ferroelectric o-phase (Pca21) Hf0.5Zr0.5O2 (001) layer between two grounded O-terminated RuO2 (100) contacts, 8 cation planes thick, ordered alloy, rutile RuO2 strained to fit the film, abrupt single-domain model, polarization counted from cubic fluorite, with 1/2 O added for each outermost cation at its top interface, polarized away from the top interface, at the interface that the polarization points toward by r2SCAN+rVV10 (remark: not checked against measurements; the film became distorted at an interface; the film reconstructed here) => areal density of contacts from the film's Zr to the electrode's O 6.3 per nm², shortest length of contacts from the film's Zr to the electrode's O 2.04 Å, mean length of contacts from the film's Zr to the electrode's O 2.23 Å, areal density of contacts from the film's Hf to the electrode's Ru 6.3 per nm², shortest length of contacts from the film's Hf to the electrode's Ru 2.69 Å, mean length of contacts from the film's Hf to the electrode's Ru 3.23 Å